Calculations on AgPdF4 in I4/mcm with r2SCAN yield a V/N of 13 Å^3/atom. Calculations on Ca5Au2Sn in I4/mcm with r2SCAN yield a ħω_p (intraband, unscreened) of 2.03 eV, a lowest plasmon energy of 10.51 eV, a LSPR quality factor −ε′/ε″ (λ = 633 nm) of 0.23, an absorptance averaged over the solar spectrum in the opaque limit of 44 %, a visible transmittance T_vis at a film thickness of 10 nm of 36 % and a spectral width of the hyperbolic regime of 0.00 eV. With r2SCAN, we obtain for Rb6(PF6)F6 in R-3 a total magnetic moment per atom of 0.1 μ_B/atom. With r2SCAN, we obtain for La2ScSi2 in P4/mbm an interband ε_2 at 0.5 eV of 27, an interband ε_2 at 0.75 eV of 19, an interband ε_2 at 1 eV of 22, an interband ε_2 at 1.25 eV of 34, an interband ε_2 at 1.5 eV of 20 and an interband ε_2 at 2 eV of 21. Calculations on Pd4InBi in C2/m with r2SCAN yield a N(E_F) with SOC of 0.43 per eV per atom. Calculations on C8H18BrLiN2O4 in Fdd2 with r2SCAN+rVV10 yield an effective mass of electrons along the crystallographic c axis of 3.8 m₀, an effective electron mass in the b direction of 4.8 m₀ and an effective electron mass in the a direction of 5.0 m₀. With r2SCAN+U shifted to the HSE06 gap, we obtain for CrHfF6 in I4/mmm a refractive index in the long-wavelength limit of 1.42, an optical dielectric constant of 2.01, a real part of the complex refractive index at 589 nm of 1.43, a long-wavelength refractive-index anisotropy of 0.007, a birefringence Δn at 589 nm of 0.007 and an Abbe number (ν_d) of 68. Calculations on Mg2OsH4 in Cmcm with r2SCAN yield a magnesium electric field gradient (V_zz) of 2.97 ×10²¹ V/m², a magnesium electric field gradient (EFG) asymmetry parameter of 0.82, an unsigned quadrupole coupling constant (QCC) of Mg of 14.3 MHz and a maximum magnesium nuclear quadrupole resonance (NQR) frequency of 3.90 MHz. With r2SCAN, we obtain for calcium magnesium tungstate in C2/m an atomization energy per atom with SOC of 6.04 eV atom⁻¹. With r2SCAN, we obtain for LiCu2F6 in P4_2/mnm an elastic stiffness constant C11 of 110 GPa, an elastic stiffness constant C12 of 76.3 GPa, an elastic stiffness constant C13 of 60.7 GPa, an elastic stiffness constant C33 of 178 GPa, an elastic stiffness constant C44 of 23.2 GPa and an elastic stiffness constant C66 of 65.3 GPa. With r2SCAN, we obtain for NiRh2 in P4/nmm an average volume of nickel atoms by Bader partitioning of 10.8 Å3 and an average volume of rhodium atoms by Bader partitioning of 13.8 Å3. Calculations on CaIr2Al9 in P6/mmm with r2SCAN yield a reflectance (λ = 450 nm) of 63 %, a reflectance (λ = 550 nm) of 59 %, a reflectance (λ = 633 nm) of 52 % and a reflectance (λ = 650 nm) of 51 %. With r2SCAN, we obtain for Ti2VPt in Ama2 a theoretical band-gap energy (incl. SOC) of 0.00 eV. With r2SCAN, we obtain for HfVCAs in P63mc an unsigned quadrupole coupling constant (QCC) of As of 54.2 MHz and a maximum arsenic nuclear quadrupole resonance (NQR) frequency of 27.1 MHz. Calculations on magnesium selenide in Pmmn with r2SCAN+rVV10 yield a VB1–VB2 splitting of 0.00 eV. With r2SCAN+rVV10 shifted to the HSE06 gap, we obtain for TlIrBr6 in C2/m a b-axis refractive index at 589 nm of 1.37, a RI at 589 nm (vibration direction 7° from a) of 1.83 and a 589 nm index of refraction with vibration direction nearly normal to (001) of 3.71. With r2SCAN, we obtain for Zr3Bi2Te in Cmcm an elastic stiffness constant C11 of 146 GPa, an elastic stiffness constant C12 of 50.0 GPa, an elastic stiffness constant C13 of 65.0 GPa, an elastic stiffness constant C22 of 179 GPa, an elastic stiffness constant C23 of 39.5 GPa and an elastic stiffness constant C33 of 200 GPa. Calculations on MnScSe3 in R-3 with r2SCAN yield a closest Mn–Se contact distance of 2.57 angstrom and a closest Sc–Se contact distance of 2.68 angstrom. Calculations on La8IrAg2 in C2/m with r2SCAN yield a V/N of 32 Å^3/atom. With r2SCAN, we obtain for YIrBN in P4/nmm (remark: metallic, and in good metals electrons carry most of the heat) a ratio of bulk modulus to shear modulus of 2.02, a compressional wave velocity of 6.11 km s⁻¹, a shear sound velocity of 3.34 km s⁻¹, a Debye velocity of 3.72 km s⁻¹, a θ_D of 472 K and a theoretical minimum κ_L of 1.3 W/(m·K). Calculations on AgBiSeF2 in Cmcm with r2SCAN yield a band gap pressure coefficient of -1.8 meV/GPa, a theoretical derivative of the band gap with respect to ln V of 0.06 eV, a theoretical a_V (lowest direct gap) of -0.20 eV and a bulk modulus B of 35.4 GPa. Calculations on C23H34O3 in P1 with r2SCAN+rVV10 shifted to the HSE06 gap yield an index of refraction at 589 nm for light polarized 37° from the c-axis of 1.60, a 589 nm refractive index along an indicatrix axis inclined at 28° to b of 1.70 and an index of refraction at 589 nm for light polarized 53° from the c-axis of 1.72. Calculations on C14H26CdN2O12 in P-1 with HSE06 yield a theoretical bandgap of 4.2 eV. Calculations on cesium cadmium orthophosphate in P2_1 with r2SCAN yield a shear elastic modulus of 13.7 GPa, a modulus of elasticity of 35.7 GPa, a Poisson coefficient of 0.31, a ρ of 4.57 g/cm³, a bulk modulus B of 27.5 GPa and a universal anisotropy index A^U of 1.4.